Simulation summary

formula; case; method; remark; Zn 2p core-level binding energy shift relative to the Zn average in the defect-free film [eV]
amorphous InGaZnO4 quenched at 270 K/ps; "Zn atom (neighbours O at 1.98, 2.05, 2.09 and 2.33 Å; H at 1.74 Å; nearest metal In at 3.10 Å; 1.74 Å from the defect) at interstitial H (charge -1; as H on metal; nearest metals Zn at 1.7 Å, In at 2.0 Å, Zn at 2.1 Å, Ga at 2.7 Å and Ga at 3.4 Å)"; r2SCAN ΔSCF; "not checked against measurements; a learned potential made the glass; usually not the lowest form at this charge; without the cell's charged background, about 0.2 eV higher per unit of positive charge"; 0.23
In-Zn-O in the amorphous phase (In:Zn at. ratio 1:3); "Zn atom (neighbours O at 1.92, 1.94 and 2.09 Å; H at 1.76 Å; nearest metal Zn at 2.95 Å; 1.76 Å from the defect) at an O vacancy holding two H (charge +2; as one H on metal and a hydroxyl; the missing O was bonded to 3 In and 1 Zn; nearest metals Zn at 2.1 Å, In at 2.1 Å, In at 2.2 Å, In at 2.7 Å and Zn at 2.8 Å)"; HSE06 ΔSCF on r2SCAN geometries; "not checked against measurements; a learned potential made the glass; without the cell's charged background, about 0.2 eV higher per unit of positive charge"; 0.25